Simulation summary

alpha-germanium(II) selenide was studied in r2SCAN+D4 with independent particles and HSE06's gap, where its polarization-dependent absorption edge shift equals 0.42 eV.
LaSbO3 in I4mm, no. 107 was studied in an independent-particle absorption spectrum (r2SCAN, shifted to G0W0's gap), where its polarization-dependent absorption edge shift equals 0.82 eV and its calculated optical absorption edge minus bandgap equals 0.06 eV.
BaSn2Te2S in Imm2, no. 44 (gap: HSE06, wavelength: 589, thickness: 500) was studied in r2SCAN with independent particles and HSE06's gap, where its polarization-dependent absorption edge shift equals 0.57 eV, its absorption coefficient at 589 nm equals 61.15 per μm, its maximum theoretical power conversion efficiency (PCE) of a solar absorber layer 500 nm thick equals 23.1 % and its independent-particle electronic dielectric constant equals 16.73.
Within r2SCAN+D4 with independent particles and HSE06's gap, WO3 in P4/nmm is found to have a polarization-dependent absorption edge shift of 1.36 eV.
AgBiTi2O6 in Cm, no. 8 (gap: HSE06, wavelength: 1550, thickness: 500) was studied in r2SCAN with independent particles and HSE06's gap, where its polarization-dependent absorption edge shift equals 0.31 eV, its absorption coefficient at 1550 nm equals 0.00 per μm, its independent-particle electronic dielectric constant equals 5.64 and its Abbe number Vd equals 19.8.
B3AsSe6 in Pa-3 (gap: HSE06, wavelength: 405, thickness: 500) was studied in r2SCAN with independent particles and HSE06's gap, where its polarization-dependent absorption edge shift equals 0.00 eV, its absorption coefficient at 405 nm equals 0.00 per μm, its independent-particle electronic dielectric constant equals 4.83 and its Abbe number Vd equals 10.6.
YInSe2 in R-3m, no. 166 (gap: HSE06, wavelength: 589, thickness: 500) was studied in r2SCAN with independent particles and HSE06's gap, where its polarization-dependent absorption edge shift equals 0.07 eV, its absorption coefficient at 589 nm equals 0.05 per μm, its maximum theoretical power conversion efficiency (PCE) of a solar absorber layer 500 nm thick equals 8.2 % and its independent-particle electronic dielectric constant equals 8.26.
PTeBr9 in Ima2, no. 46 was studied in r2SCAN+D4 with independent particles and HSE06's gap, where its polarization-dependent absorption edge shift equals 0.47 eV.
Within r2SCAN with independent particles and HSE06's gap, GeS2 in P42/nmc (gap: HSE06, wavelength: 589, thickness: 500) is found to have a polarization-dependent absorption edge shift of 0.54 eV, an absorption coefficient at 589 nm of 0.00 per μm, a maximum theoretical power conversion efficiency (PCE) of a solar absorber layer 500 nm thick of 8.8 % and an independent-particle electronic dielectric constant of 5.46.
Within r2SCAN+rVV10 with independent particles and HSE06's gap, BaGeO3 (barium metagermanate) in P-1, no. 2 (gap: HSE06, wavelength: 589, thickness: 500) is found to have a polarization-dependent absorption edge shift of 0.11 eV, an absorption coefficient at 589 nm of 0.00 per μm, an independent-particle electronic dielectric constant of 3.03 and an Abbe number Vd of 48.9.
Sr2La3N3H4 in I4/mmm was studied in an independent-particle absorption spectrum (r2SCAN, shifted to G0W0's gap), where its polarization-dependent absorption edge shift equals 0.30 eV, its maximum theoretical power conversion efficiency (PCE) of a solar absorber layer 500 nm thick equals 29.7 %, its absorption coefficient at 1064 nm equals 2.93 per μm, its birefringence value (Δn) at λ = 1064 nm equals 0.011, its index of refraction at 1064 nm equals 2.71 and its calculated optical absorption edge minus bandgap equals 0.03 eV.
Within r2SCAN with independent particles and HSE06's gap, K2PdF4 in C2/m is found to have a polarization-dependent absorption edge shift of 0.14 eV.
Within r2SCAN+D4 with independent particles and HSE06's gap, POBr9 in P21/m, no. 11 is found to have a polarization-dependent absorption edge shift of 0.12 eV.
α-molybdenum(IV) telluride was studied in r2SCAN+D4 with independent particles and HSE06's gap, where its polarization-dependent absorption edge shift equals 0.46 eV.
Within r2SCAN+rVV10 with independent particles and HSE06's gap, Ba2ZnO2I2 in C2/m, no. 12 (gap: HSE06, wavelength: 589, thickness: 500) is found to have a polarization-dependent absorption edge shift of 0.21 eV, an absorption coefficient at 589 nm of 0.00 per μm, an independent-particle electronic dielectric constant of 4.04 and an Abbe number Vd of 26.2.
Within r2SCAN+rVV10 with independent particles and HSE06's gap, ordered CsSnBr0.5Cl2.5 in P21/c, no. 14 (gap: HSE06, wavelength: 589, thickness: 500) is found to have a polarization-dependent absorption edge shift of 0.33 eV, an absorption coefficient at 589 nm of 0.00 per μm, a maximum theoretical power conversion efficiency (PCE) of a solar absorber layer 500 nm thick of 2.5 %, an independent-particle electronic dielectric constant of 3.73 and an Abbe number Vd of 12.0.
ZnC4O4 in I-4 (gap: HSE06, wavelength: 589, thickness: 500) was studied in r2SCAN with independent particles and HSE06's gap, where its polarization-dependent absorption edge shift equals 0.29 eV, its absorption coefficient at 589 nm equals 0.00 per μm, its independent-particle electronic dielectric constant equals 3.48 and its Abbe number Vd equals 17.5.
Within PBEsol with independent particles and HSE06's gap, CaLuAgS3 in C2/m (gap: HSE06, wavelength: 589, thickness: 500) is found to have a polarization-dependent absorption edge shift of 0.91 eV, an absorption coefficient at 589 nm of 0.46 per μm, a maximum theoretical power conversion efficiency (PCE) of a solar absorber layer 500 nm thick of 12.1 % and an independent-particle electronic dielectric constant of 7.00.
Within r2SCAN+rVV10 with independent particles and r2SCAN+rVV10's gap, CsBrF6 (cesium hexafluorobromate(V)) in R-3, no. 148 (gap: own, wavelength: 589, thickness: 500) is found to have a polarization-dependent absorption edge shift of 0.04 eV, an absorption coefficient at 589 nm of 0.00 per μm, an independent-particle electronic dielectric constant of 3.23 and an Abbe number Vd of 14.9.
Within r2SCAN with independent particles and HSE06's gap, GaSn2Br5 in P-1, no. 2 (gap: HSE06, wavelength: 589, thickness: 500) is found to have a polarization-dependent absorption edge shift of 0.14 eV, an absorption coefficient at 589 nm of 0.00 per μm, an independent-particle electronic dielectric constant of 5.28 and an Abbe number Vd of 11.0.
CsIO3 (caesium iodate) in R3m, no. 160 (gap: HSE06, wavelength: 589, thickness: 500) was studied in r2SCAN+rVV10 with independent particles and HSE06's gap, where its polarization-dependent absorption edge shift equals 0.33 eV, its absorption coefficient at 589 nm equals 0.00 per μm, its maximum theoretical power conversion efficiency (PCE) of a solar absorber layer 500 nm thick equals 0.0 %, its independent-particle electronic dielectric constant equals 3.59 and its Abbe number Vd equals 25.5.
Within r2SCAN+rVV10 with independent particles and HSE06's gap, monoclinic sodium metathioantimonite in C2/c, no. 15 (gap: HSE06, wavelength: 589, thickness: 500) is found to have a polarization-dependent absorption edge shift of 0.71 eV, an absorption coefficient at 589 nm of 4.37 per μm, a maximum theoretical power conversion efficiency (PCE) of a solar absorber layer 500 nm thick of 23.3 % and an independent-particle electronic dielectric constant of 7.80.
SnBr2 in Pnma was studied in r2SCAN with independent particles and HSE06's gap, where its polarization-dependent absorption edge shift equals 0.34 eV.
Na4ZnPCl3 in P63/mmc, no. 194 (gap: HSE06, wavelength: 589, thickness: 500) was studied in r2SCAN with independent particles and HSE06's gap, where its polarization-dependent absorption edge shift equals 2.54 eV, its absorption coefficient at 589 nm equals 0.00 per μm, its maximum theoretical power conversion efficiency (PCE) of a solar absorber layer 500 nm thick equals 13.1 % and its independent-particle electronic dielectric constant equals 3.92.